[r2SCAN] CdMgSe2 (space group P3m1), +3.6% shear, axes [11-20] and [1-100]: strain energy = 1.720 meV atom⁻¹, shearing stress (τ) = 0.554 GPa
[rVV10] monoclinic benzene (C6H6), ε_biax = -3% in the (001) plane: strain energy = 0.714 meV atom⁻¹, mean in-plane normal stress in the tension-positive convention = -0.416 GPa
[r2SCAN] Ga2Al2NP3 (space group P3m1), +1.5% uniaxial strain along [0001]: strain energy = 2.528 meV atom⁻¹, σ_uniaxial (tensile > 0) = 3.056 GPa
[vdW-DF-C09] HgO (space group P3221), +0.75% biaxial strain in the (10-10) plane: strain energy = 0.491 meV atom⁻¹, mean in-plane normal stress in the tension-positive convention = 0.694 GPa
[PET-MAD-S 1.6+D3(BJ) (machine-learned potential)] fergusonite lanthanum niobate (space group C2/c), +0.75% shear, axes [100] and [010]: strain energy = 0.120 meV atom⁻¹, shearing stress (τ) = 0.364 GPa
[SevenNet-0 (machine-learned potential)] TiSi3O8 (space group P2/m), ε_biax = +1.5% in the (001) plane, all other strains zero: strain energy = 7.906 meV atom⁻¹, mean in-plane normal stress in the tension-positive convention = 9.450 GPa
[PET-MAD-S 1.6+D3(BJ) (machine-learned potential)] As2S2Se (space group R-3m), ε_biax = +1.5% in the (0001) plane: strain energy = 3.463 meV atom⁻¹, mean in-plane normal stress in the tension-positive convention = 1.716 GPa
[r2SCAN] BaCu2S2 (space group I4/mmm), uniaxially strained by +0.75% along [110]: strain energy = 0.194 meV atom⁻¹, σ_uniaxial (tensile > 0) = 0.458 GPa
[MACE-MPA-0 (machine-learned potential)] MnFe3Co3 (space group Fmm2), uniaxially strained by +2.4% along [010], zero transverse strain: strain energy = 6.036 meV atom⁻¹, σ_uniaxial (tensile > 0) = 6.922 GPa
[PET-MAD-S 1.6 (machine-learned potential)] W4Ge3Si5 (space group Cm), ε_biax = +2.4% in the (010) plane: strain energy = 22.52 meV atom⁻¹, mean in-plane normal stress in the tension-positive convention = 10.42 GPa
[rev-vdW-DF2] TiBr2Cl (space group Amm2), ε_biax = +1% in the (100) plane, all other strains zero: strain energy = 0.240 meV atom⁻¹, mean in-plane normal stress in the tension-positive convention = 0.248 GPa
[PET-OMAD-S (machine-learned potential)] Lu3AlO6 (space group Cmc2_1), ε_biax = +1.2% in the (100) plane: strain energy = 2.072 meV atom⁻¹, mean in-plane normal stress in the tension-positive convention = 2.241 GPa
[PET-MAD-S 1.6+D3(BJ) (machine-learned potential)] barium metaniobate (space group Pmma), ε_biax = +1.6% in the (010) plane: strain energy = 6.750 meV atom⁻¹, mean in-plane normal stress in the tension-positive convention = 4.709 GPa
[PET-OMAD-S (machine-learned potential)] Pd3In (space group Pm-3m), +3.6% biaxial strain in the (110) plane: strain energy = 28.06 meV atom⁻¹, mean in-plane normal stress in the tension-positive convention = 7.824 GPa
[PET-OMat-S (machine-learned potential)] K3NaNb4O12 (space group Im-3m), ε_biax = -3.6% in the (111) plane, all other strains zero: strain energy = 46.09 meV atom⁻¹, mean in-plane normal stress in the tension-positive convention = -16.81 GPa
[SOGGA11] tetragonal CaTiO3 (space group I4/mcm), -0.75% uniaxial strain along [110]: strain energy = 0.688 meV atom⁻¹, σ_uniaxial (tensile > 0) = -1.918 GPa